DFT results

α-cristobalite SiO2(101) slab with 4.9 single Si–OH groups per square nanometer of surface, reaction O-NbF4* + H2O → O-NbF3(OH)* + HF (co-reactant's ligand exchange; following O-H* + NbF5 → O-NbF4* + HF; the grafted Nb is bonded to one O and one OH of the surface), 1.63 nm² supercell by r2SCAN+rVV10 (remark: so low a frequency is only rough) → lower limit on νi of the TS imaginary mode 48 cm^-1